Within PBE0, the La_V defect in scheelite-type scandium vanadate (I41/a, #88) (1/8 substitution) (remark: doubtful: the k-mesh, or the interpolation on it, may be too coarse) is found to have a calculated gap between the highest occupied and lowest unoccupied levels of 0.760 eV.
The (110) facet of Cu3Pt2 (P42/m, #84) (d_slab = 8.2 Å) was studied in vdW-DF-C09 (remark: doubtful: it includes the strain energy of another functional's geometry), where its surface formation energy equals 2.57 J m-2.
L12 Ni3Fe (Pm-3m) was studied in WC, where its electronic density of states near the Fermi level (within about 0.4 eV) equals 0.871 states/eV per atom, its spin polarization near the Fermi level equals -57.73 % and its maximum atom-resolved spin moment equals 2.843 μB. In the lab, Ni3Fe (Pm-3m) shows an ordered moment of 3 μB (for Fe, ordered alloy, approximate value, neutron scattering).
The (110) surface of Ti2Al3 (P4/m) (4.4 Å film) was studied in PBEsol, where its work function φ equals 3.79 eV.
Within r²SCAN, zinc germanium arsenide (Ama2, #40) is found to have a ΔHf of -0.19 eV atom⁻¹. As measured, ZnGeAs2 (I-42d) has a formation enthalpy of -73.2 kJ/mol.
Within SOGGA, the (010) facet of Al2ZnAu2 (Pmmn, #59) (d_slab = 4.3 Å) (remark: doubtful: it includes the strain energy of another functional's geometry) is found to have a surface formation energy of 1.12 J m-2.
The (010) surface of InGa2As2Sb (Cm) (4.2 Å film) was studied in PET-OMat-S (machine-learned potential), where its surface formation energy equals 0.37 J m-2.
A 2D form of Ga2In4Te3Se3 (Cm, #8) (2L) was studied in r2SCAN+D3(BJ) (remark: doubtful), where its CBM depth below vacuum equals 4.04 eV.